| crystal | space group | case | experiment | method | remark | result |
|---|---|---|---|---|---|---|
| ordered Ga0.75In0.25Bi | Cm | - | - | GGA-PBE | - | mass density 6.853 g/cc; ⟨dNN⟩ 2.811 Å; cell parameter a 17.17 Å; cell length b 4.618 Å; unit-cell edge length c 8.006 Å; β (conventional cell) 117.7 ° |
| GdYH2O4 | Pm | - | - | GGA-PBEsol | - | mass density 5.862 g/cc; ⟨dNN⟩ 1.621 Å; cell parameter a 4.295 Å; cell length b 3.640 Å; unit-cell edge length c 5.976 Å; β (conventional cell) 108.8 ° |
| Bi2STe2 | R3m | - | Bi2STe2 (tetradymite, R-3m): density 7.3 g/cm³ (natural mineral) | PBE+D3(BJ) | - | mass density 7.670 g/cc; ⟨dNN⟩ 2.971 Å; cell parameter a 4.265 Å; unit-cell edge length c 29.07 Å; mean first-shell distance at the Bi site 3.036 Å |
| rock-salt mercury sulfide | - | - | HgS (α (cinnabar), P3121): density 8.187 g/cm³ | GGA-PBEsol | - | mass density 9.474 g/cc; ⟨dNN⟩ 2.732 Å; cell parameter a 5.464 Å; mean distance d_avg of the 6 nearest atoms from the Hg site 2.732 Å |
| H3NaNbO | P-1 | P = 6 GPa | - | GGA-PBE | - | mass density 3.773 g/cc; ⟨dNN⟩ 1.930 Å; shortest Na–neighbor distance in the first coordination shell 2.072 Å; longest center-to-vertex distance in the Na coordination polyhedron 2.385 Å; dilatation ΔV/V -17.07 % |
| Hf2O6Sn | C2 | - | - | GGA-PBEsol | - | mass density 4.545 g/cc; ⟨dNN⟩ 1.935 Å; cell parameter a 10.41 Å; cell length b 6.074 Å; unit-cell edge length c 6.608 Å; β (conventional cell) 91.64 ° |
| Rh | Fm-3m | - | density 12.4 g/cm³ (cubic), a = 3.796 Å (fcc, 293 K) | GGA-PBE | - | mass density 12.16 g/cc; ⟨dNN⟩ 2.708 Å; cell parameter a 3.830 Å; mean distance d_avg of the 12 nearest atoms from the Rh site 2.708 Å |
| AuAgPb6 | R-3m | - | - | GGA-PBE | - | mass density 11.12 g/cc; ⟨dNN⟩ 3.190 Å; cell parameter a 5.168 Å; unit-cell edge length c 29.99 Å; mean first-shell distance at the Pb site 3.360 Å |
| Br6Cs2PbSn | Fm-3m | +1.6% axial strain in the [001] direction | - | r²SCAN | - | mass density 4.319 g/cc; ⟨dNN⟩ 3.171 Å; shortest Cs–neighbor distance in the first coordination shell 4.151 Å; longest center-to-vertex distance in the Cs coordination polyhedron 4.188 Å; average transverse strain -0.197 % |
| CoRhRu | I4mm | - | - | GGA-PBEsol | - | mass density 11.78 g/cc; ⟨dNN⟩ 2.536 Å; cell parameter a 2.619 Å; mean distance d_avg of the 12 nearest atoms from the Rh site 2.620 Å |
| rhombohedral antimony | R-3m | starting from the R-3m structure | density 6.69 g/cm³ (300 K), a = 4.31, c = 11.25 Å (rhombohedral) | PBE+D3(BJ) | - | mass density 6.808 g/cc; ⟨dNN⟩ 2.936 Å; cell parameter a 4.322 Å; unit-cell edge length c 11.01 Å; min. NN distance for Sb 2.936 Å |
| Sn2CdO3 | Cmme | - | - | rev-vdW-DF2 | - | mass density 6.232 g/cc; ⟨dNN⟩ 2.201 Å; cell parameter a 5.515 Å; cell length b 16.64 Å; unit-cell edge length c 4.620 Å; mean distance d_avg of the 4 nearest atoms from the Cd site 2.264 Å |
| CdMnTe2 | I-42d | - | - | GGA-PBE | not the ground state | mass density 5.210 g/cc; ⟨dNN⟩ 2.767 Å; cell parameter a 6.454 Å; unit-cell edge length c 12.93 Å; min. NN distance for Cd 2.859 Å |
| HfS8V2W | P2/m | - | - | DFT-LDA | - | mass density 5.891 g/cc; ⟨dNN⟩ 2.327 Å; cell parameter a 5.987 Å; cell length b 3.221 Å; unit-cell edge length c 10.53 Å; β (conventional cell) 90.04 ° |
| rock-salt AlP | Fm-3m | - | AlP (cubic, F-43m): density 2.4 g/cm³ (300 K) | GGA-PBEsol | - | mass density 3.010 g/cc; ⟨dNN⟩ 2.519 Å; cell parameter a 5.039 Å; min. NN distance for Al 2.519 Å |
| PbS2Sn | Pmc21 | - | PbS2Sn (teallite, Pnma): density 6.36 g/cm³ | rev-vdW-DF2 | - | mass density 6.372 g/cc; ⟨dNN⟩ 2.675 Å; cell parameter a 4.105 Å; cell length b 4.288 Å; unit-cell edge length c 11.55 Å; min. NN distance for Pb 2.827 Å |
| palladium (Pd) | - | - | density 11.995 g/cm³ (293 K, X-ray), a = 3.89 Å (synthetic) | GGA-PBE | - | mass density 11.53 g/cc; ⟨dNN⟩ 2.788 Å; cell parameter a 3.943 Å; mean distance d_avg of the 12 nearest atoms from the Pd site 2.788 Å |
| 1T-hafnium disulfide | P-3m1 | - | density 6.03 g/cm³ (hexagonal, theoretical density), a = 3.63, c = 5.86 Å (hexagonal) | PBE+D3(BJ) | - | mass density 6.243 g/cc; ⟨dNN⟩ 2.536 Å; cell parameter a 3.598 Å; unit-cell edge length c 5.756 Å; mean distance d_avg of the 6 nearest atoms from the Hf site 2.536 Å |
| CNNbTa | R-3m | 38% unlike-species pairs, R-3m ordering | - | GGA-PBEsol | - | mass density 11.49 g/cc; ⟨dNN⟩ 2.182 Å; cell parameter a 3.125 Å; unit-cell edge length c 61.45 Å |
| ordered Nb0.5Ta0.5 | Cmmm | - | - | GGA-PBE | - | mass density 12.49 g/cc; ⟨dNN⟩ 2.868 Å; cell parameter a 3.312 Å; cell length b 4.692 Å; unit-cell edge length c 4.684 Å; mean distance d_avg of the 8 nearest atoms from the Ta site 2.870 Å |
| zinc silicon nitride (ZnSiN2) | P-6m2 | - | - | PBE+D3(BJ) | - | mass density 4.374 g/cc; ⟨dNN⟩ 1.812 Å; cell parameter a 3.138 Å; unit-cell edge length c 5.408 Å; mean distance d_avg of the 3 nearest atoms from the Si site 1.812 Å |
| F6In2MoRb | Fm-3m | - | - | r²SCAN | - | mass density 4.375 g/cc; ⟨dNN⟩ 2.349 Å; cell parameter a 9.272 Å; mean distance d_avg of the 6 nearest atoms from the Rb site 2.590 Å |
| La2NiO4 | I4/mmm | - | a = 3.862, c = 12.667 Å (K2NiF4 type); La2NiO4 (Fmmm): density 7.02 g/cm³ (powder, 298 K, from literature cell parameters, X-ray density) | GGA-PBE | - | mass density 7.050 g/cc; ⟨dNN⟩ 2.154 Å; cell parameter a 3.831 Å; unit-cell edge length c 12.86 Å; mean distance d_avg of the 6 nearest atoms from the Ni site 2.052 Å |
| Al2BiLaO6 | P-3m1 | - | - | GGA-PBE | - | mass density 6.125 g/cc; ⟨dNN⟩ 1.977 Å; cell parameter a 3.656 Å; unit-cell edge length c 11.66 Å; mean distance d_avg of the 6 nearest atoms from the Bi site 2.389 Å |
| Ba2MoO6Ti | Fm-3m | - | - | GGA-PBEsol | - | mass density 6.692 g/cc; ⟨dNN⟩ 2.160 Å; cell parameter a 7.993 Å; mean distance d_avg of the 12 nearest atoms from the Ba site 2.826 Å |
| PtSSe | P21/m | - | - | PBE+D3(BJ) | - | mass density 9.116 g/cc; ⟨dNN⟩ 2.433 Å; cell parameter a 4.770 Å; cell length b 3.675 Å; unit-cell edge length c 6.361 Å; β (conventional cell) 90.23 ° |
| B3GaN2Sb2 | Pmm2 | - | - | rVV10 | - | mass density 4.851 g/cc; ⟨dNN⟩ 1.709 Å; cell parameter a 3.432 Å; unit-cell edge length c 5.913 Å; mean first-shell distance at the Sb site 2.207 Å |
| Sn3SiC4 | P-43m | +2.4% biaxial strain in the (001) plane | - | GGA-PBE | - | mass density 5.936 g/cc; ⟨dNN⟩ 2.053 Å; shortest Si–neighbor distance in the first coordination shell 1.959 Å; longest center-to-vertex distance in the Si coordination polyhedron 1.959 Å; ε⊥ (normal to the (001) plane) -2.079 % |
| Br6SeTl2 | Fm-3m | - | - | r²SCAN | - | mass density 5.655 g/cc; ⟨dNN⟩ 2.824 Å; cell parameter a 10.43 Å; mean distance d_avg of the 12 nearest atoms from the Tl site 3.689 Å |
| AuLa2PdSi4 | Amm2 | - | - | GGA-PBEsol | - | mass density 7.293 g/cc; ⟨dNN⟩ 2.630 Å; cell parameter a 6.571 Å; cell length b 4.148 Å; unit-cell edge length c 11.59 Å; mean distance d_avg of the 6 nearest atoms from the Au site 2.592 Å |
| L10 FePt | - | - | a = 2.72, c = 3.72 Å (tetragonal, primitive tetragonal cell, X-ray powder diffraction); FePt (tetraferroplatinum, P4/mmm): density 15.07 g/cm³ | GGA-PBE | - | mass density 14.89 g/cc; ⟨dNN⟩ 2.695 Å; cell parameter a 2.726 Å; unit-cell edge length c 3.767 Å; mean distance d_avg of the 12 nearest atoms from the Pt site 2.705 Å |
| aluminum (Al) | - | - | density 2.7 g/cm³ (fcc), a = 4.05 Å (fcc, 298 K, X-ray diffraction) | GGA-PBEsol | - | mass density 2.768 g/cc; ⟨dNN⟩ 2.840 Å; cell parameter a 4.016 Å; mean distance d_avg of the 12 nearest atoms from the Al site 2.840 Å |